When HfNbN2 (P-6m2) is calculated with GGA-PBEsol, the density of states within about 0.2 eV of the Fermi energy is 0.336 states/eV per atom and the mean magnitude of the group velocity on the Fermi surface is 4.709 10⁵ m/s.
When AuIn4 (Ccce) is calculated with DFT-LDA, the density of states within about 0.2 eV of the Fermi energy is 0.397 states/eV per atom.
We ran GGA-PBEsol on vanadium molybdenum phosphide (VMo3P4) (#25) and found that its density of states within about 0.2 eV of the Fermi energy is 0.554 states/eV per atom.
When LaCrAsS (#129) is calculated with SCAN, the density of states within about 0.2 eV of the Fermi energy is 0.188 states/eV per atom and the max. atomic spin moment ms is 3.423 μ_B.
When tantalum rhenium selenide (TaReSe4) (#187) is calculated with GGA-PBEsol, the density of states within about 0.2 eV of the Fermi energy is 0.769 states/eV per atom and the max. atomic spin moment ms is 0.000 μ_B.
We ran GGA-PBE on TaMoC2 (R-3m) (at 6 GPa) and found that its density of states within about 0.2 eV of the Fermi energy is 0.437 states/eV per atom and its mean magnitude of the group velocity on the Fermi surface is 5.759 10⁵ m/s.
When L12 Pt3Zn is calculated with GGA-PBE, the density of states within about 0.2 eV of the Fermi energy is 0.898 states/eV per atom, the mean magnitude of the group velocity on the Fermi surface is 4.292 10⁵ m/s, the isotropic shear modulus μ (Hill approximation) is 72.47 GPa, the Young's modulus E in the Hill approximation is 195.3 GPa, the second-order elastic constant C11 is 275.8 GPa and the second-order elastic constant C12 is 183.1 GPa.
When Cs (Im-3m) is calculated with DFT-LDA, the density of states within about 0.2 eV of the Fermi energy is 0.975 states/eV per atom and the mean magnitude of the group velocity on the Fermi surface is 6.202 10⁵ m/s.
When tin rhenium selenide (SnReSe4) (#164) is calculated with rev-vdW-DF2, the density of states within about 0.2 eV of the Fermi energy is 0.467 states/eV per atom, the spin polarization P close to the Fermi level is 50.74 % and the max. atomic spin moment ms is 0.870 μ_B.
We ran DFT-LDA on scandium nickel oxide (ScNiO3) (#99) and found that its density of states within about 0.2 eV of the Fermi energy is 0.288 states/eV per atom.
When hexagonal V2N is calculated with GGA-PBEsol, the density of states within about 0.2 eV of the Fermi energy is 0.535 states/eV per atom.
We ran r2SCAN meta-GGA on NbZr2O6 (Immm) and found that its density of states within about 0.2 eV of the Fermi energy is 0.658 states/eV per atom.
We ran revPBE on NbAu7 intermetallic (#229) and found that its density of states within about 0.2 eV of the Fermi energy is 1.488 states/eV per atom.
We ran GGA-PBEsol on α-Sr2VO4 (I4/mmm) and found that its density of states within about 0.2 eV of the Fermi energy is 0.312 states/eV per atom, its spin polarization P close to the Fermi level is 82.72 % and its max. atomic spin moment ms is 0.593 μ_B.
We ran LAK on hafnium vanadium nitride (HfVN2) (#123) and found that its density of states within about 0.2 eV of the Fermi energy is 0.263 states/eV per atom, its mean magnitude of the group velocity on the Fermi surface is 6.034 10⁵ m/s, its spin polarization P close to the Fermi level is 26.92 % and its max. atomic spin moment ms is 1.837 μ_B.
We ran LDA+SOC on magnesium tin antimonide (MgSnSb2) (#160) (lattice fixed to that of MgSnBi2) (remark: doubtful) and found that its density of states within about 0.2 eV of the Fermi energy is 0.198 states/eV per atom.